1. TaSr2NO3 in #71, +1.5% (001) biaxial strain: DFT-HSE06 lattice constant a 4.064 Å, lattice constant b 4.114 Å, lattice constant c 12.54 Å, density 6.627 g/cm³, mean distance to the nearest neighbour 2.146 Å, shortest distance from N to its first shell of neighbours 2.057 Å
2. SnAg2BeS4 in #121: vdW-DF3-opt2 theoretical band gap 0.22 eV
3. IrYP in #187: vdW-DF3-opt1 elastic Debye temperature 293.1 K
4. Hg2Pb3S5 in #12: DFT-r2SCAN hole mass (harmonic mean over directions) 0.480 m_e
5. Fe3MnHf4 in #123: PET-OMat-S (machine-learned potential) lowest optical phonon at the zone centre (negative if imaginary) 54.30 cm⁻¹
6. Zn2Sc2O5 in #164: rev-vdW-DF2 lowest optical phonon at the zone centre (negative if imaginary) 51.94 cm⁻¹
7. K2SI3Br3 in #42, +2.4% (001) biaxial strain: DFT-r2SCAN (remark: doubtful) hole mass (harmonic mean over directions) 0.840 m_e
8. Fe2Co5Ni5 in C2/m: DFT-PBEsol lattice constant a 10.39 Å, lattice constant b 3.508 Å, lattice constant c 7.741 Å, density 9.199 g/cm³, mean distance to the nearest neighbour 2.430 Å, β of the conventional cell 116.4 °
9. C10H10Fe in #14, under 2 GPa: GW (G0W0 from HSE06) theoretical smallest direct gap 5.260 eV
10. Au2SrBa3O in #65: MACE-MPA-0 (machine-learned potential) energy of formation -1.11 eV/atom
11. Mg2ZnAs2 in Ibam, +3% uniaxial strain along [001], other dimensions held: DFT-HSE06 (remark: doubtful: the gap is so narrow that the bands may be crossed or inverted) theoretical smallest direct gap 0.148 eV
12. Cu2ScLuO2Se2 in #99, -1.5% [110] uniaxial strain: DFT-r2SCAN lattice constant a 3.730 Å, lattice constant c 8.772 Å, density 7.306 g/cm³, mean distance to the nearest neighbour 2.309 Å, shortest distance from O to its first shell of neighbours 2.100 Å, longest distance from O to its first shell of neighbours 2.193 Å
13. SnCoMnZr in #216: PET-OMat-S (machine-learned potential) bulk modulus 148 GPa
14. C22H12O4 in #2: r²SCAN+D3(BJ) (remark: doubtful: two programs disagree under rVV10) mean electron mass 2.78 m_e
15. C18H16N2O4 in #2, -3% (100) biaxial strain: rVV10 (remark: doubtful) mean electron mass 1.83 m_e
16. BiTi2Nb2Sb in #107: DFT-HSE06 elastic constant C33 229.7 GPa, elastic constant C44 9.64 GPa, Poisson's ratio (Hill average) 0.398